Computed values

Crystal; System; Theory; Remark; Vertical charge transition level (charge +2 to +1) above the valence-band maximum of 4H-SiC [eV]; Reorganization energy in the final charge state, q = +2 → +1 [eV]; Vertical charge transition level (charge +1 to +2) above the valence-band maximum of 4H-SiC [eV]; Reorganization energy in the final charge state, q = +1 → +2 [eV]; ΔQ between the relaxed geometries of charge states +2 and +1 [amu^½ Å]
C_i near the SiO2/4H-SiC interface, polar (0001) and (000-1) faces; Si face ((0001)) of 4H-SiC under SiO2, 0.5 Å into the 4H-SiC from interface 1, q = +2: bonded to 2 C + 1 Si, q = -2: bonded to 1 C + 3 Si; HSE06; "one site in one model; this method missed its lab check"; 1.41; 0.60; 0.17; 0.64; 1.6